First-principles data

## otherwise H-terminated Si(110), reaction GeH4(g) → GeH3* + H* (dissociative adsorption) at two top atoms that face each other across a trough (bare Si and bare Si), surface supercell of 1.25 nm²
r²SCAN+rVV10 results
Ge-Si bond length of the newly formed bond in the product: 2.39 Å
H-Si bond length of the newly formed bond in the product: 1.49 Å